Formula, Space group, Functional, Result
ordered ScAl0.5Ga0.5, Fm-3m, DFT (LDA), elastic constant C44 88.84 GPa; Poisson's ratio (Hill average) 0.305
In7P4Sb3, R3m, DFT-PBEsol, elastic constant C44 21.73 GPa; Poisson's ratio (Hill average) 0.295; Vickers hardness (empirical estimate) 3.805 GPa; longitudinal speed of sound in a polycrystal 4.062 km/s; transverse speed of sound in a polycrystal 2.189 km/s; elastic Debye temperature 236.4 K
LaPt2Sn2, I4/mmm, MACE-MPA-0 (machine-learned potential), elastic constant C44 19.09 GPa; Poisson's ratio (Hill average) 0.420; longitudinal speed of sound in a polycrystal 3.162 km/s; transverse speed of sound in a polycrystal 1.175 km/s; elastic Debye temperature 138.7 K
LaAuZn2Ga, I4mm, MACE-MPA-0 (machine-learned potential), elastic constant C44 33.62 GPa; Poisson's ratio (Hill average) 0.346; longitudinal speed of sound in a polycrystal 3.447 km/s; transverse speed of sound in a polycrystal 1.672 km/s; elastic Debye temperature 203.3 K
La2Ni2SiAs, P-6m2, SevenNet-l3i5 (machine-learned potential), elastic constant C44 36.76 GPa; Poisson's ratio (Hill average) 0.367; longitudinal speed of sound in a polycrystal 4.535 km/s; transverse speed of sound in a polycrystal 2.077 km/s; elastic Debye temperature 253.8 K
ordered Zr0.5Ti0.5Mn2, F-43m, DFT-PBEsol, elastic constant C44 59.95 GPa; largest spin moment on one atom 0.697 μB; Poisson's ratio (Hill average) 0.380; longitudinal speed of sound in a polycrystal 6.112 km/s; transverse speed of sound in a polycrystal 2.693 km/s; elastic Debye temperature 384.2 K
Cs5HBr4, I4/m, PET-MAD-S 1.6 (machine-learned potential), elastic constant C44 2.68 GPa; highest zone-centre vibration of the computed cell 431.8 cm⁻¹; Poisson's ratio (Hill average) 0.287; longitudinal speed of sound in a polycrystal 2.262 km/s; transverse speed of sound in a polycrystal 1.237 km/s; elastic Debye temperature 114.6 K
SrZn2Al2, I4/mmm, SevenNet-0 (machine-learned potential), elastic constant C44 24.36 GPa; Poisson's ratio (Hill average) 0.345; longitudinal speed of sound in a polycrystal 4.339 km/s; transverse speed of sound in a polycrystal 2.111 km/s; elastic Debye temperature 256.6 K
ordered AgBr0.2I0.8, I4/mmm, PET-MAD-S 1.6 (machine-learned potential), elastic constant C44 7.98 GPa; Poisson's ratio (Hill average) 0.366; longitudinal speed of sound in a polycrystal 2.750 km/s; transverse speed of sound in a polycrystal 1.263 km/s; elastic Debye temperature 139.0 K
GaAl3AsSb3, P3m1, PET-OMAD-S (machine-learned potential), elastic constant C44 24.79 GPa; Poisson's ratio (Hill average) 0.271; Vickers hardness (empirical estimate) 4.314 GPa; longitudinal speed of sound in a polycrystal 4.518 km/s; transverse speed of sound in a polycrystal 2.532 km/s; elastic Debye temperature 277.9 K
PtNiCuAl3, P4mm, MACE-MPA-0 (machine-learned potential), elastic constant C44 85.15 GPa; Poisson's ratio (Hill average) 0.379; longitudinal speed of sound in a polycrystal 5.170 km/s; transverse speed of sound in a polycrystal 2.284 km/s; elastic Debye temperature 325.0 K
RbZnAs, P-6m2, MACE-MPA-0 (machine-learned potential), elastic constant C44 11.72 GPa; Poisson's ratio (Hill average) 0.253; longitudinal speed of sound in a polycrystal 3.610 km/s; transverse speed of sound in a polycrystal 2.076 km/s; elastic Debye temperature 221.2 K
BaGaAlSe4, P4/nbm, PET-MAD-S 1.6 (machine-learned potential), elastic constant C44 17.06 GPa; highest zone-centre vibration of the computed cell 403.0 cm⁻¹; Poisson's ratio (Hill average) 0.254; longitudinal speed of sound in a polycrystal 3.435 km/s; transverse speed of sound in a polycrystal 1.972 km/s; elastic Debye temperature 211.6 K
Hf4SiP, I422, SevenNet-0 (machine-learned potential), elastic constant C44 77.08 GPa; Poisson's ratio (Hill average) 0.321; longitudinal speed of sound in a polycrystal 4.692 km/s; transverse speed of sound in a polycrystal 2.408 km/s; elastic Debye temperature 304.9 K
NbTiC, P4/nmm, PET-MAD-S 1.6 (machine-learned potential), elastic constant C44 108.6 GPa; Poisson's ratio (Hill average) 0.239; longitudinal speed of sound in a polycrystal 7.295 km/s; transverse speed of sound in a polycrystal 4.272 km/s; elastic Debye temperature 593.2 K
CsMg4PAs2, P4/mmm, MACE-MPA-0 (machine-learned potential), elastic constant C44 7.38 GPa; Poisson's ratio (Hill average) 0.227; longitudinal speed of sound in a polycrystal 3.534 km/s; transverse speed of sound in a polycrystal 2.099 km/s; elastic Debye temperature 231.0 K
InAl3AsSb3, R3m, SevenNet-0 (machine-learned potential), elastic constant C44 16.04 GPa; Poisson's ratio (Hill average) 0.340; Vickers hardness (empirical estimate) 2.614 GPa; longitudinal speed of sound in a polycrystal 4.037 km/s; transverse speed of sound in a polycrystal 1.987 km/s; elastic Debye temperature 213.5 K
MgZr2Sn, P4/mmm, PET-MAD-S 1.6 (machine-learned potential), elastic constant C44 64.90 GPa; Poisson's ratio (Hill average) 0.301; longitudinal speed of sound in a polycrystal 4.717 km/s; transverse speed of sound in a polycrystal 2.517 km/s; elastic Debye temperature 300.1 K
Sn2AsS, R-3m, MACE-MPA-0 (machine-learned potential), elastic constant C44 29.05 GPa; Poisson's ratio (Hill average) 0.322; longitudinal speed of sound in a polycrystal 3.813 km/s; transverse speed of sound in a polycrystal 1.956 km/s; elastic Debye temperature 224.9 K
B5N4As, I-4, PET-MAD-S 1.6+D3(BJ) (machine-learned potential), elastic constant C44 317.0 GPa; Poisson's ratio (Hill average) 0.127; Vickers hardness (empirical estimate) 41.73 GPa; longitudinal speed of sound in a polycrystal 12.35 km/s; transverse speed of sound in a polycrystal 8.068 km/s; elastic Debye temperature 1361 K
InGaSSe2, R3m, PET-OMat-S+D3(BJ) (machine-learned potential), elastic constant C44 10.22 GPa; Poisson's ratio (Hill average) 0.266
BePb3STe3, R3m, PET-OMat-S (machine-learned potential), elastic constant C44 3.99 GPa; Poisson's ratio (Hill average) 0.384; longitudinal speed of sound in a polycrystal 2.502 km/s; transverse speed of sound in a polycrystal 1.086 km/s; elastic Debye temperature 111.6 K
CaAgF4, I4/mcm, PET-MAD-S 1.6 (machine-learned potential), elastic constant C44 30.87 GPa; Poisson's ratio (Hill average) 0.328; longitudinal speed of sound in a polycrystal 5.162 km/s; transverse speed of sound in a polycrystal 2.613 km/s; elastic Debye temperature 364.1 K
Ba10SrLa, I4/mmm, MACE-MPA-0 (machine-learned potential), elastic constant C44 10.27 GPa; Poisson's ratio (Hill average) 0.314; longitudinal speed of sound in a polycrystal 2.324 km/s; transverse speed of sound in a polycrystal 1.211 km/s; elastic Debye temperature 103.9 K